Simulation summary

Within DFT-r2SCAN, Tm6YS8 (space group Fm-3m) is found to have an average volume per atom of 21.1 Å3/atom.
perovskite GdNiO3 (space group Pnma) was studied in r²SCAN+U, where its average volume per atom equals 10.8 Å3/atom.
ReIrB4 (space group Pmma) was studied in DFT-r2SCAN, where its average volume per atom equals 9.2 Å3/atom.
Within DFT-r2SCAN, CsAg2TaTe4 (space group Pna21) is found to have an average volume per atom of 37.2 Å3/atom.